crystal & system & functional & remark & result \\
\hline
hydroxylated α-Al$_{2}$O$_{3}$(1$\bar{1}$02) surface, 4.1 terminal OH groups and 4.1 bridging OH groups per nm² & ordered monolayer of the aminosilane C22H49NSi (O-H* + R-SiMe2(NMe2) → O-SiMe2R* + HNMe2, R = octadecyl), 2.05 molecules/nm², 1 per cell & optB88-vdW on rev-vdW-DF2 geometries & not checked against measurements & average reaction energy per adsorbate (uncoated surface and gas as reference, negative = favourable) -3.04 eV \\
InP(110) (clean surface) & Si atom (in H2ISi; bonded to 2 H and I, and to P of the surface) of reacted SiH2I2 (split into H2ISi (on In and P) and I (on In)), adsorbate coverage of 0.68 per nm² & r²SCAN on r²SCAN+rVV10 geometries & other products may be lower & Bader charge on Si in the ground state 2.31 e; final-state Bader charge of Si, including the core-hole charge 0.88 e; Bader electron gain ΔN of the adsorbate in response to core ionization (overestimates the transferred charge) 1.07 \\
ferroelectric Pca2_1 HfO$_{2}$(001) film sandwiched between Rh(110) electrodes under short-circuit conditions & 8 cation planes thick, fcc Rh strained to fit the film, abrupt single-domain model, polarization counted from cubic fluorite, polarized from bottom to top, with one O moved from the film's outermost layer into the electrode at the top interface, one per 79 Å², neutral cell, planes counted from the interface that the polarization points away from & r²SCAN+rVV10 & not checked against measurements & local cation–anion polar displacement normal to the interface at cation plane 2 0.29 Å; local cation–anion polar displacement normal to the interface at cation plane 3 0.30 Å; local cation–anion polar displacement normal to the interface at cation plane 4 0.29 Å; local cation–anion polar displacement normal to the interface at cation plane 5 0.30 Å; local cation–anion polar displacement normal to the interface at cation plane 6 0.30 Å; local cation–anion polar displacement normal to the interface at cation plane 7 0.32 Å \\
N substituting for the Ge atom at a dangling-bond site (three Ge back bonds) near the GeO$_{2}$/Ge(001) interface & z = 0.8 Å into Ge, with z = 0 at interface 1 & HISS & one site in one model; not checked against measurements & passivation reaction energy (negative if exothermic) exchanging atoms with N2 molecules and Ge (Fermi level at mid-gap of Ge) 0.48 eV \\